DFT results

interstitial H near the interface of SiO2 on 4H-SiC(1-100), 1.7 Å into the amorphous SiO2 from interface 1, bonded to 1 O at charge +1, bonded to 1 O at charge -1
functional: HISS
remark: one site in one model; shallow levels aren't counted; its rebonding leaves an atom further out short of a bond; involves a charge that breaks a bond of the interface's own; the H stays a proton, with its electrons on the stack's own atoms
q(E_F = E_VBM), 4H-SiC: 1 e
equilibrium defect charge with E_F aligned to the bottom of the conduction band of 4H-SiC: -1 e

a-In-Ga-O (cation ratio In:Ga = 1:2), In atom (bonded to 5 O and 1 H; to 6 O without the defect; 2.00 Å from the defect) at an O vacancy with one H 2.7 Å away (charge -1; as H on metal; the missing O was bonded to 1 In and 2 Ga; the metals nearest to the vacant site are Ga at 0.8 Å, In at 2.3 Å, Ga at 2.8 Å, Ga at 3.2 Å and Ga at 3.5 Å)
functional: r²SCAN
remark: not checked against measurements; a learned potential made the glass; metals trap two of the electrons, and in HSE06 such forms are almost never as stable as charge +1; without the cell's charged background, about 0.2 eV higher per unit of positive charge; with the core hole its sign may differ
initial-state contribution to the In 1s binding energy shift from the average over In atoms in the defect-free film: -0.07 eV
initial-state indium 1s core-electron binding energy minus that of the same atom without the defect: -0.08 eV

Al(N(CH3)2)3 adsorbed on Al/Ni-terminated NiAl(110) precovered with 4.3 N(CH3)2 per nm², 1.64 nm² cell
functional: optB88-vdW//rev-vdW-DF2
remark: the same calculation in rev-vdW-DF2 missed its lab check on clean surfaces; the search may have missed a lower arrangement of the layer; it binds differently on the clean surface
change in E_ads with respect to the pristine surface (positive = less strongly bound): 1.80 eV

gallium phosphide, H(i)-O(P) pair, net charge +2 e
functional: r²SCAN
remark: such values missed their lab check, which had only other elements; one k-point can split like atoms by about 0.3 eV
initial-state Ga 2p core-level binding-energy shift relative to the perfect crystal, averaged over 2 atoms 2.2 Å from the defect center: 1.06 eV
initial-state shift in Ga 2p core-electron binding energy (ΔCEBE) from its perfect-crystal value, for a single atom 2.9 Å from the defect center: 1.30 eV
initial-state P 2p core-level binding-energy shift relative to the perfect crystal, averaged over 2 atoms 3.2 Å from the defect center: 0.50 eV
initial-state shift in P 2p core-electron binding energy (ΔCEBE) from its perfect-crystal value, for a single atom 3.3 Å from the defect center: 0.80 eV
initial-state shift in Ga 2p core-electron binding energy (ΔCEBE) from its perfect-crystal value, for a single atom 3.7 Å from the defect center: 1.31 eV
initial-state ΔE_B(Ga 2p), defective minus perfect crystal, for a single atom 3.8 Å from the defect centre (lower signed value of 2 site types there): 0.41 eV